DFT results

| Formula | Case | Method | Remark | ΔE_ZPE (gas minus crystal) [kJ mol⁻¹] |
|---|---|---|---|---|
| sublimation Ba2(C9H19N4)4(s) → Ba2(C9H19N4)4(g) (C9H19N4 has SMILES CC(=CC(C)=NN(C)C)[N-]N(C)C) | 1 formula unit per primitive cell of the P-1 molecular crystal | rev-vdW-DF2 | this method missed its lab check on differences between like compounds | -5.4 |